{"formula": "NaLaS₂", "sg": "R3̄m", "xc": "PET-OMat-S (machine-learned potential)", "formation energy per atom [eV atom⁻¹]": -1.87}
{"formula": "Sr2ZrSnO6", "sg": "P4/mmm", "xc": "PBE", "formation energy per atom [eV atom⁻¹]": -2.74}
{"formula": "H₂O", "sg": "P4₂nm", "xc": "SevenNet-l3i5+D3(BJ) (machine-learned potential)", "formation energy per atom [eV atom⁻¹]": -1.03, "experimental value": "H2O (ice, P63/mmc): formation enthalpy -292.05 kJ/mol (298 K)"}
{"formula": "FePt₃Pd₂", "sg": "Pmmm", "xc": "WC", "remark": "doubtful: it includes the strain energy of another functional's geometry", "formation energy per atom [eV atom⁻¹]": -0.10}
{"formula": "MnGa", "sg": "Pm3̄m", "xc": "PET-OMat-S (machine-learned potential)", "formation energy per atom [eV atom⁻¹]": -0.07}
{"formula": "orthorhombic LaGaO3", "sg": "Pnma", "xc": "PBE", "formation energy per atom [eV atom⁻¹]": -2.68}
{"formula": "Ga₃Al₃N₅Sb", "sg": "Cm", "xc": "WC", "remark": "doubtful: it includes the strain energy of another functional's geometry", "formation energy per atom [eV atom⁻¹]": -0.49}
{"formula": "ZrMo₂N₃", "sg": "Immm", "xc": "r2SCAN", "formation energy per atom [eV atom⁻¹]": -0.80}
{"formula": "Pt₃Cd₃ZnSn", "sg": "Pmm2", "xc": "LDA", "formation energy per atom [eV atom⁻¹]": -0.18}
{"formula": "AgSb₂AlS₅", "sg": "P3m1", "xc": "r2SCAN+rVV10", "formation energy per atom [eV atom⁻¹]": -0.47}
{"formula": "PbIrPAs", "sg": "P3m1", "xc": "WC", "formation energy per atom [eV atom⁻¹]": 0.04}
{"formula": "Ti₄Si₃Ge", "sg": "C2/m", "xc": "PET-OMat-S (machine-learned potential)", "formation energy per atom [eV atom⁻¹]": -0.52}